BeCd₂ZnS₄ [R3m] was studied in DFT-PBEsol, where its E_form equals -0.7 eV per atom.
ZrSe₂ [R-3m] was studied in RPA@r²SCAN, where its E_form equals -1.5 eV per atom.
Ba₆ZrSe₈ [Fm-3m] was studied in DFT (LDA) (remark: doubtful: it includes the strain energy of another functional's geometry), where its E_form equals -1.9 eV per atom.
Within r²SCAN+D3(BJ), Cs₂Sn₂Br₅Cl [Pmc2₁] (remark: doubtful: it includes the strain energy of another functional's geometry) is found to have an E_form of -1.6 eV per atom.
Within BLYP, Sn₃Ge₄S₃Se₄ [R3m] (remark: doubtful: it relaxed to a cell whose proportions differ from the given one's by over 8%) is found to have an E_form of -0.4 eV per atom.
Zr₃ScFe₂Pd₂ [I4mm] was studied in DFT-PBEsol, where its E_form equals -0.5 eV per atom.
Within SCAN+rVV10, IrRuO₄ [Cmmm] (1/1 superlattice) is found to have an E_form of -1.1 eV per atom.
SnGe₂As₃ [Cm] was studied in PBEsol+D3(BJ) (remark: doubtful: it includes the strain energy of another functional's geometry), where its E_form equals 0.0 eV per atom.
Within RPA@r²SCAN, Nb₂VMo [F-43m] is found to have an E_form of 0.0 eV per atom.
BaAgInGa2 [Imm2] was studied in vdW-DF-cx, where its E_form equals -0.4 eV per atom.
Cd2HgZnSeS3 [Pmm2] was studied in DFT-HSE06, where its E_form equals -0.7 eV per atom.
Ga₄PAs₃ [Amm2] was studied in PET-OMat-S (machine-learned potential), where its E_form equals -0.3 eV per atom.
TaFe₄Pd [F-43m] was studied in OFR2, where its E_form equals -0.1 eV per atom.
B20 RuGe [P2₁3] was studied in DFT-HSE06, where its E_form equals -0.5 eV per atom.
NiGe₂ [Pnnm] was studied in DFT (LDA), where its E_form equals -0.2 eV per atom.
Ti₂WPd [P4/mmm] was studied in MACE-MPA-0 (machine-learned potential), where its E_form equals -0.4 eV per atom.
Within DFT (LDA), WMoRhCu [Pmmm] is found to have an E_form of 0.1 eV per atom.
Within DFT-r2SCAN, Pb₂Sn₂MgTe₅ [R3m] is found to have an E_form of -0.5 eV per atom.
Within rev-vdW-DF2, AsOCl [P4/nmm] is found to have an E_form of -1.0 eV per atom.
NaSnAs [P63mc] was studied in rev-vdW-DF2, where its E_form equals -0.3 eV per atom.
Within DFT-r2SCAN, SrNiSn₂Ge [I4mm] is found to have an E_form of -0.5 eV per atom.
Within MACE-MPA-0+D3(BJ) (machine-learned potential), P₂Se₃ [P-3m1] is found to have an E_form of 0.1 eV per atom.
CuSn3O4 [Amm2] was studied in DFT-r2SCAN (remark: doubtful: it includes the strain energy of another functional's geometry), where its E_form equals -1.2 eV per atom.
CrAu₃ [Pm-3m] was studied in r²SCAN-L, where its E_form equals 0.0 eV per atom.
Within MACE-MPA-0 (machine-learned potential), MgHgS₂ [I-42d] is found to have an E_form of -0.8 eV per atom.
La2Mn2O3S2 [I4/mmm] was studied in DFT-HSE06, where its E_form equals -2.5 eV per atom.
V₂PtC [R3m] was studied in DFT-r2SCAN, where its E_form equals -0.6 eV per atom.
HfTiMoPd [P4mm] was studied in DFT (LDA), where its E_form equals -0.5 eV per atom.
YRhTe [F-43m] was studied in DFT-r2SCAN, where its E_form equals -1.3 eV per atom.
Within DFT-r2SCAN, Fr₂Na₃I₂Cl₃ [Cm] is found to have an E_form of -1.9 eV per atom.
Ti6HfNb2In3 [Cmmm] was studied in DFT-r2SCAN, where its E_form equals -0.2 eV per atom.
K₂LiTlI₄ [P2/m] was studied in DFT-PBEsol, where its E_form equals -1.3 eV per atom.